single Pb atom on freestanding 1H-NbS₂ monolayer with one S vacancy in the top S layer, adsorption geometry, approach from the underside; rev-vdW-DF2; shortest lead–sulfur distance: 2.92 Å